{"compound": "Ge5Si3C6", "space_group": "Cm", "system": "Al substituting for Si (site 3 of 3), 1 in 9", "method": "GFN1-xTB (tight binding)", "electronic density of states near the Fermi level (within about 0.4 eV) [states/eV per atom]": 0.147}
{"compound": "Ru3CoRh2Al6", "space_group": "Cmmm", "system": "neutral ruthenium vacancy (VRu) (site 1 of 2), 36-atom simulation cell", "method": "DFT-PBEsol", "electronic density of states near the Fermi level (within about 0.4 eV) [states/eV per atom]": 0.474}
{"compound": "Pd4Cu3Sn2", "space_group": "C2/m", "method": "hybrid DFT (HSE06)", "electronic density of states near the Fermi level (within about 0.4 eV) [states/eV per atom]": 0.260}
{"compound": "Cs2BiF6", "space_group": "P-3m1", "system": "neutral F vacancy, 27-atom cell", "method": "DFT (r2SCAN)", "remark": "doubtful: the average over energy may be far from the value at the Fermi level itself, and can even change the other way", "electronic density of states near the Fermi level (within about 0.4 eV) [states/eV per atom]": 0.172}
{"compound": "BaNi3Ge2", "space_group": "P63/mmc", "system": "neutral nickel vacancy (VNi) (12-fold site), 36-atom simulation cell", "method": "r2SCAN+rVV10", "electronic density of states near the Fermi level (within about 0.4 eV) [states/eV per atom]": 0.575}
{"compound": "LaPdSi", "space_group": "Fdd2", "method": "DFT (r2SCAN)", "electronic density of states near the Fermi level (within about 0.4 eV) [states/eV per atom]": 0.597}
{"compound": "In5N3P2", "space_group": "Cm", "method": "r2SCAN+SOC", "electronic density of states near the Fermi level (within about 0.4 eV) [states/eV per atom]": 0.075}
{"compound": "Cu3SbSe4", "space_group": "Pmm2", "method": "DFT (r2SCAN)", "electronic density of states near the Fermi level (within about 0.4 eV) [states/eV per atom]": 0.519}
{"compound": "RhPtPd6", "space_group": "P4/mmm", "method": "TM", "electronic density of states near the Fermi level (within about 0.4 eV) [states/eV per atom]": 1.658}
{"compound": "Ca2MgZn4Al3", "space_group": "P-4m2", "system": "neutral zinc vacancy (VZn) (site 2 of 3), 30-atom simulation cell", "method": "DFT-PBEsol", "electronic density of states near the Fermi level (within about 0.4 eV) [states/eV per atom]": 0.451}
{"compound": "LaY2Pd9", "space_group": "P4/mmm", "system": "neutral interstitial nitrogen atom (N_i), 24-atom simulation cell", "method": "HISS", "electronic density of states near the Fermi level (within about 0.4 eV) [states/eV per atom]": 0.167}
{"compound": "Cs2TcCl4I2", "space_group": "I4/mmm", "method": "MS1", "electronic density of states near the Fermi level (within about 0.4 eV) [states/eV per atom]": 0.884}
{"compound": "AuSnSb2", "space_group": "I-42d", "method": "DFT-PBEsol", "electronic density of states near the Fermi level (within about 0.4 eV) [states/eV per atom]": 0.440}
{"compound": "RhSi2", "space_group": "Cmce", "system": "neutral silicon vacancy (VSi) (4-fold site), 48-atom simulation cell", "method": "HISS", "electronic density of states near the Fermi level (within about 0.4 eV) [states/eV per atom]": 0.245}
{"compound": "Nb5Se4", "space_group": "I4/m", "system": "La substituting for Nb (7-fold site), 1 in 15", "method": "DFT-PBEsol", "electronic density of states near the Fermi level (within about 0.4 eV) [states/eV per atom]": 0.541}
{"compound": "Ti2NbSn", "space_group": "P42/mmc", "system": "arsenic substitutional on tin (AsSn), 1-in-8 replacement", "method": "DFT-PBEsol", "electronic density of states near the Fermi level (within about 0.4 eV) [states/eV per atom]": 1.331}
{"compound": "Mn2Al", "space_group": "I4/mmm", "method": "DFT (r2SCAN)", "electronic density of states near the Fermi level (within about 0.4 eV) [states/eV per atom]": 0.786}
{"compound": "Fe3O4", "space_group": "Cmcm", "system": "As substituting for O (site 2 of 3), 1 in 24", "method": "MS-B86bl", "remark": "doubtful: the cells may differ in a second way, such as a distortion that only some of them made, so their differences needn't come from the stated change", "electronic density of states near the Fermi level (within about 0.4 eV) [states/eV per atom]": 0.287, "spin polarization near the Fermi level [%]": 18.32, "total magnetic moment per cell [Bohr magnetons]": 1.041}
{"compound": "Nb3W4", "space_group": "R3", "system": "neutral tungsten vacancy (VW) (site 2 of 2), 35-atom simulation cell", "method": "DFT (r2SCAN)", "electronic density of states near the Fermi level (within about 0.4 eV) [states/eV per atom]": 0.676}
{"compound": "Ti2GaN", "space_group": "P63/mmc", "system": "Ni substituting for Ga, 1 in 8", "method": "r2SCAN+rVV10", "electronic density of states near the Fermi level (within about 0.4 eV) [states/eV per atom]": 0.421}
{"compound": "PtPdIn", "space_group": "C2/m", "system": "neutral antisite platinum on the palladium sublattice (PtPd), 36-atom simulation cell", "method": "DFT (r2SCAN)", "electronic density of states near the Fermi level (within about 0.4 eV) [states/eV per atom]": 0.340}
{"compound": "In4N3As", "space_group": "Cm", "method": "DFT-PBEsol", "electronic density of states near the Fermi level (within about 0.4 eV) [states/eV per atom]": 0.096}
{"compound": "VWGeSi3", "space_group": "Amm2", "method": "HISS+SOC", "electronic density of states near the Fermi level (within about 0.4 eV) [states/eV per atom]": 0.253}
{"compound": "NiAuIn4", "space_group": "P4/mmm", "system": "neutral In-on-Au antisite, 24-atom cell", "method": "DFT (LDA)", "electronic density of states near the Fermi level (within about 0.4 eV) [states/eV per atom]": 0.381}